We ran DFT (r2SCAN) on the (11-20) face of rhombohedral intermetallic Sr<sub>2</sub>LaRh in R3m (thickness t = 4.1 Å) (remark: doubtful: the cells may differ in a second way, such as a distortion that only some of them made, so their differences needn't come from the stated change) and found that its WF is 2.41 eV.

When the (010) face of monoclinic ordered Cd<sub>0.25</sub>Zn<sub>0.75</sub>S<sub>0.75</sub>Te<sub>0.25</sub> in Cm (thickness t = 9.9 Å) is calculated with HSE12s, the ionisation energy is 6.13 eV.